Simulation summary

* C hopping along NH(for O)-Si⁴⁺-O at a Si(110)/SiO2 interface, model A (around 20: Si-O-Si 139° and 135°) at -2.0% strain: PET-MAD (a learned potential) formation energy with respect to the atom in crystalline silicon 3.50 eV, ΔE of the hop 1.04 eV
* N hopping along C(for Si⁰)-Si³⁺-S(for O) at a rough Si(001)/SiO2 interface (entry 19: Si-Si 2.35 Å, Si-O-Si 140°): PET-MAD (a learned potential) formation energy with respect to the atom in crystalline silicon -1.39 eV, E_m 2.25 eV
* Ge hopping along O-Sn(for Si⁴⁺)-O at a rough Si(001)/SiO2 interface (around 32: Si-O-Si 163° and 128°): PET-MAD (a learned potential) formation energy with respect to the atom in crystalline silicon 3.88 eV, ΔE of the hop -3.34 eV
* Ge jump along the O-Si⁴⁺-O unit around site 20 (Si-O-Si bond angles of 140° and 144°) in model D of the Si(110)-SiO2 interface at a strain of -5.0%: HSE06 (CP2K, on a learned potential's structure) formation energy with respect to the atom in crystalline silicon 5.90 eV, E_m 0 eV
* P jump between two O neighbors of Si⁴⁺ in amorphous SiO2 (structure A, around site 133, Si-O-Si = 171° and 137°): PET-MAD (a learned potential) formation energy with respect to the atom in crystalline silicon 3.84 eV, ΔE of the hop -0.481 eV
* Pt hopping along O-Si⁴⁺-O in amorphous SiO2, model F (around 46: Si-O-Si 125° and 122°): hybrid DFT (HSE06) formation energy with respect to the atom in crystalline silicon 3.50 eV, ΔE of the hop 0.383 eV
* Si hopping along Si¹⁺-C(for Si¹⁺)-O at a Si(110)/SiO2 interface, model D (entry 51: Si-Si 2.46 Å, Si-O-Si 149°): HSE06 (CP2K, on relaxed structures) formation energy with respect to the atom in crystalline silicon 0.691 eV, ΔE of the hop -2.73 eV
* Si hopping along O-Si⁴⁺-NH(for O) at a rough Si(001)/SiO2 interface (around 1: Si-O-Si 115° and 132°) at +3.9% strain: HSE06 (CP2K, on relaxed structures, auxiliary basis: admm-tz2p) formation energy with respect to the atom in crystalline silicon 3.51 eV, ΔE of the hop 1.37 eV
* Si hopping along Si⁰-Si³⁺-O at a Si(110)/SiO2 interface, model A (entry 8: Si-Si 2.34 Å, Si-O-Si 134°): PET-MAD (a learned potential) formation energy with respect to the atom in crystalline silicon 3.93 eV, ΔE of the hop -0.418 eV
* nitrogen jump along Si(IV)-O-Si(IV) in amorphous SiO2 model A (across bridge 1, Si-O-Si bond angle of 119°): hybrid DFT (HSE06) formation energy with respect to the atom in crystalline silicon 2.76 eV, ΔE of the hop 0.0527 eV, E_m 0.836 eV
* As hopping along Si⁰-Sn(for Si²⁺)-O at a Si(001)/SiO2 interface, model A (entry 32: Si-Si 2.36 Å, Si-O-Si 142°): PET-MAD (a learned potential) formation energy with respect to the atom in crystalline silicon 0.887 eV, ΔE of the hop 1.67 eV
* C hopping along S(for O)-Si⁴⁺-O at a Si(001)/SiO2 interface, model B (around 13: Si-O-Si 138° and 131°) at -6.0% strain: PET-MAD (a learned potential) formation energy with respect to the atom in crystalline silicon 3.83 eV, ΔE of the hop 1.28 eV
* C migration along the Si⁰-Si³⁺-O path at the Si(110)/SiO2 interface (model H, entry 17, Si-Si bond length 2.34 Å, Si-O-Si angle 129°): hybrid DFT (HSE06) formation energy with respect to the atom in crystalline silicon 1.88 eV, ΔE of the hop 2.01 eV, E_m 2.46 eV
* N hopping along PH2(for O)-Al(for Si⁴⁺)-O at a Si(110)/SiO2 interface, model A (around 29: Si-O-Si 143° and 157°) at -1.2% strain: PET-MAD (a learned potential) formation energy with respect to the atom in crystalline silicon -0.396 eV, ΔE of the hop 3.90 eV
* O–Si⁴⁺–O hop of K in a-SiO2 (model D, site 12, θ(Si–O–Si) = 115°, 124°): PET-MAD (a learned potential) formation energy with respect to the atom in crystalline silicon -7.90 eV, ΔE of the hop 2.80 eV
* Sb jump along Ge–O–Sn (substitutional Ge and Sn at Si(IV) sites) in amorphous SiO2 model A (across 18: Si–O–Si = 132°): HSE06 (VASP, on relaxed structures) formation energy with respect to the atom in crystalline silicon 1.60 eV, ΔE of the hop -1.26 eV